{"formula": "Ti2SiC", "sg": "P4/mmm", "xc": "LDA", "remark": "doubtful: the cell and its end members may not have kept one structure", "enthalpy of mixing ΔH_mix from the Fm-3m end members TiC and TiSi [meV atom⁻¹]": 429.8}
{"formula": "Ti4Si3C", "sg": "Pm-3m", "xc": "PBEsol", "remark": "doubtful: the cell and its end members may not have kept one structure", "enthalpy of mixing ΔH_mix from the Fm-3m end members TiC and TiSi [meV atom⁻¹]": 297.7}